Simulation summary

HSE06 ΔSCF on r²SCAN+rVV10 geometries gives a surface Hf atom (bonded to 6 O, and to Cl of the adsorbate; 1.8 Å below the adsorbate-free surface's top heavy atom; one of 2 alike) beside intact adsorbed InCl3 on OH-terminated m-HfO₂(1̄11) (terminal OH: 2.3 nm⁻², bridging OH: 2.3 nm⁻²) (areal coverage of 0.76 per square nanometer) (remark: its lab check passed, but had no case like this; less sure for a transition metal in a compound) a Hf 4f7/2 binding energy shift relative to the substrate peak of 0.11 eV.